Simulation summary

| crystal | case | theory | remark | result |
|---|---|---|---|---|
| α-cristobalite SiO₂(101) with a single-silanol density of 4.9 nm⁻² | band of the Si-O stretch of O bonded to Hf and Si (mixed with the Hf-O stretch of O bonded to Hf and Si; one mode per cell) at the reacting site before the step Hf-O-H* + Zr(NMe2)4 → Hf-O-Zr(NMe2)3* + HNMe2 (earlier: HfCl4 binds at O-H and loses Cl as HCl, then H2O replaces the grafted group's Cl with OH, releasing HCl (three times)), 1.6 nm² per periodic cell | r2SCAN+rVV10 | - | d_avg of the bonds involved in the stretching mode 1.608 Å; longitudinal Cartesian force constant between the bonded atoms 26.6 eV/Å²; share of the assigned vibration in the band 51 % |
| Si(110) with adsorbed H covering the rest of the surface | band of the antisymmetric Ga-C stretch of CH3 bonded to Ga (one mode per cell) at the reacting site after the step Ga(CH3)3(g) → Ga(CH3)2* + CH3* (at two bonded surface atoms (bare Si and bare Si)), 1.3 nm² per periodic cell | DFT-PBEsol | the product may have lower forms | d_avg of the bonds involved in the stretching mode 1.963 Å |
| hydroxylated monoclinic HfO2(-111), with 2.3 terminal OH and 2.3 bridging OH per nm² | band of the antisymmetric Si-Cl stretch of Cl bonded to Hf and Si (mixed with the antisymmetric Hf-O stretch of O bonded to three Hf and Si; antisymmetric Hf-O stretch of OH bonded to two Hf; one mode per cell) at the reacting site after the step O-H* + SiCl4 → O-SiCl3* + HCl, 1.3 nm² cell | r2SCAN+rVV10 | the product may have lower forms | d_avg of the bonds involved in the stretching mode 2.177 Å; longitudinal Cartesian force constant between the bonded atoms 6.0 eV/Å² |
| Ru(0001) with 0.25 ML of O in hcp hollows, (2×2) | band of the antisymmetric N-C stretch of CH3 bonded to N (the higher in wavenumber of 2 such; 2 modes per cell) at the reacting site after the step Ti(NMe2)4 → Ti(NMe2)3* + NMe2*, 1.0 nm² per periodic cell | DFT-PBEsol | the product may have lower forms | d_avg of the bonds involved in the stretching mode 1.438 Å |
| (0001) face of beta-Si₃N₄ carrying 6.0 NH₂ sites and 6.0 NH sites per nm² | band of the Si-N stretch of NH2 bonded to Si (3 modes per cell) at the reacting site before the step N-H* + Mo(NtBu)2(NMe2)2 → N-Mo(NtBu)2(NMe2)* + HNMe2, 1.5 nm² per periodic cell | DFT-PBEsol | - | d_avg of the bonds involved in the stretching mode 1.732 Å |